DFT results

Q: What does WC give for S substituting for F (6-fold site) in Cs2NaAuF6 (space group I4/mmm) (1 in 18)?
A: The net spin magnetic moment per cell is 1 μ_B and the largest single-site spin moment (m_max) is 0.677 μ_B.

Q: What does TASK give for a sheet of LiCrBr4 (space group P2/m) (2 layers)?
A: The largest single-site spin moment (m_max) is 3.349 μ_B.